{"formula": "CuGa2AsS2", "sg": "I-4m2", "xc": "DFT (PBEsol)", "volume [Å³ per atom]": 19.7}
{"formula": "MoP2", "sg": "C2/m", "case": "under biaxial strain of -1.5% in the (001) plane", "xc": "HSE06 hybrid DFT", "density of states within about 0.2 eV of the Fermi level [states/eV per atom]": 0.113, "energy relative to the unstrained cell [meV/atom]": 8.400, "mean in-plane stress, positive in tension [GPa]": -6.494}
{"formula": "BaAgSeF", "sg": "P4/nmm", "xc": "SG4", "formation energy [eV per atom]": -2.03}
{"formula": "Ni4AuGa3", "sg": "P4/mmm", "xc": "r2SCAN meta-GGA", "volume [Å³ per atom]": 12.4}
{"formula": "InGa2NSb2", "sg": "Cm", "xc": "rev-vdW-DF2", "remark": "doubtful: it includes the strain energy of another functional's geometry", "formation energy [eV per atom]": 0.04}
{"formula": "Zr3GeO8", "sg": "Pmmm", "xc": "SevenNet-0 (machine-learned potential)", "bulk modulus [GPa]": 193}
{"formula": "In4GaPAs4", "sg": "Imm2", "xc": "PET-OMat-S (machine-learned potential)", "bulk modulus [GPa]": 52}
{"formula": "CuSO4", "sg": "I-4", "xc": "r2SCAN+D4", "net magnetic moment [μB per atom]": 0.17}